We ran HSE06@PBE on the ordered Ge₀.₅Si₀.₅O₂(100) surface (Cmmm) (9.1 Å slab) and found that its electron affinity χ is 4.7 eV.
We ran GGA-PBEsol on the ordered Cd₀.₅Zn₀.₅O(112̄0) surface (P3m1) (5.1 Å slab) and found that its electron affinity χ is 4.7 eV.
When the Ga₃PAs₂(010) surface (Imm2) (18.0 Å slab) is calculated with LDA, the electron affinity χ is 4.2 eV.
When the lonsdaleite Ge(112̄0) surface (H-passivated thin film, t = 6.0 Å) is calculated with GGA-PBEsol, the electron affinity χ is 3.1 eV.